Calculated properties

| formula | case | theory | remark | fraction of the band's vibrational character from the assigned motion [%] |
|---|---|---|---|---|
| β-Si3N4(0001) with 6.0 NH2/nm² and 6.0 NH/nm² | band of the antisymmetric deformation of CH3 bonded to N (mixed with the umbrella of CH3 bonded to N; 8 modes per cell) at the reacting site after the step N-H* + SiMe2(NMe2)2 → N-SiMe(NMe2)2* + CH4, 1.5 nm² cell | r2SCAN+rVV10 | the product may have lower forms | 79 |
| otherwise clean Si(001)-(2×1) surface | band of the Ge-Si stretch of SiH bonded to Ge and two Si (mixed with the motion of the slab's own bonds; one mode per cell) at the reacting site after the step SiH2* → SiH* + H* (bridging neighbouring atoms of two dimers in one row (Si and Ge)), 2.4 nm² cell | r2SCAN+rVV10 | the product may have lower forms; less sure, as it couples to atoms that were held | 38 |
| α-cristobalite SiO2(101) with 4.9 single silanols per nm² | band of the bend of OH bonded to Hf and Si (mixed with the bend of OH bonded to Si; motion of the slab's own bonds; the higher in wavenumber of 2 such; 2 modes per cell) at the reacting site before the step Hf-O-H* + SiCl4 → Hf-O-SiCl3* + HCl (earlier: HfCl4 binds at O-H and loses Cl as HCl, then H2O replaces the grafted group's Cl with OH, releasing HCl (three times)), 1.6 nm² cell | r2SCAN+rVV10 | - | 41 |
| hydroxylated (-111) surface of monoclinic HfO2 with 2.3 terminal OH/nm² and 2.3 bridging OH/nm² | band of the skeletal bend at C bonded to C and three F (mixed with the skeletal bend at C bonded to C and two O; the 3rd highest in wavenumber of 4 such; 3 modes per cell) at the reacting site after the step OH* + CF3COOH → O2CCF3* + H2O, 1.3 nm² cell | r2SCAN+rVV10 | the product may have lower forms | 49 |